Simulation summary

Q: What does r²SCAN give for a neutral Li vacancy in LiNi2IO6 in R3 (40-atom cell)?
A: The mean radial displacement of the defect's first coordination shell (positive outward) is 0.076 Å and the largest atomic shift in the host crystal is 0.100 Å.

Task: estimate the r²SCAN+D3(BJ) result for a Vac_S (q = 0) center (site 2 of 3) in MoVS₃Se in Pmm2 (supercell size: 24 atoms).
Answer: mean radial displacement of the defect's first coordination shell (positive outward) 0.129 Å and largest atomic shift in the host crystal 0.432 Å

Q: What does r²SCAN give for a neutral Ca-on-Cu antisite (4-fold site) in Ca2Cu3ZnGe4 in P-4m2 (30-atom cell)?
A: The mean radial displacement of the defect's first coordination shell (positive outward) is 0.244 Å and the largest atomic shift in the host crystal is 0.252 Å.

Task: estimate the r²SCAN result for a V_Ba (q = 0) center in Ba₂MgPtO₆ in Fm3̄m (supercell size: 30 atoms).
Answer: mean radial displacement of the defect's first coordination shell (positive outward) 0.039 Å and largest atomic shift in the host crystal 0.094 Å

Task: estimate the HSE06 result for a V_Se (q = 0) center (site 2 of 6) in RaGa₂SiSe₆ in P1 (supercell size: 30 atoms).
Answer: mean radial displacement of the defect's first coordination shell (positive outward) -0.380 Å and largest atomic shift in the host crystal 0.705 Å

Q: What does r²SCAN give for a V_Pt (q = 0) center in FePt₄Ni₄ in I4/mmm (supercell size: 27 atoms)?
A: The mean radial displacement of the defect's first coordination shell (positive outward) is -0.040 Å and the largest atomic shift in the host crystal is 0.082 Å.

Task: estimate the r²SCAN result for a Nb_Ga (q = 0) center in Nb₆PdGa in Pm3̄ (supercell size: 32 atoms).
Answer: mean radial displacement of the defect's first coordination shell (positive outward) 0.029 Å and largest atomic shift in the host crystal 0.043 Å

Task: estimate the r²SCAN result for a V_Ni (q = 0) center (site 4 of 5) in PtNi₅GeSi₅ in Pm (supercell size: 24 atoms).
Answer: mean radial displacement of the defect's first coordination shell (positive outward) -0.018 Å and largest atomic shift in the host crystal 0.113 Å